First-principles data

| compound | space group | theory | modulus of rigidity (G) [GPa] | tensile modulus [GPa] | experiment |
|---|---|---|---|---|---|
| Tl₂Ge₂S₅ | C2/c, #15 | r2SCAN | 7 | 19 | - |
| scheelite-type CaMoO₄ | I4₁/a, #88 | r2SCAN | 41 | 105 | shear modulus = 40 GPa (tetragonal, single crystal, 298 K, Hill average of single-crystal constants, adiabatic, ultrasonic pulse), Young's modulus = 103 GPa |
| Mo₂O₃ | R3̄c, #167 | r2SCAN+U | 59 | 161 | - |
| Mn3Te2Cl4 | Pnnm | r2SCAN+rVV10 | 18 | 48 | - |